Simulation summary

When Hg2STe [Cm] is calculated with PET-OMat-S (machine-learned potential), the volume is 31.8 Å³ per atom. When Cu5S4Se [R3m] is calculated with PET-OMat-S (machine-learned potential), the volume is 18.2 Å³ per atom. We ran PBEsol on AgIr2Ti [P4/mmm] and found that its volume is 14.6 Å³ per atom. When SnC [P63mc] (started as P63mc (form 2)) is calculated with PBE, the volume is 16.4 Å³ per atom.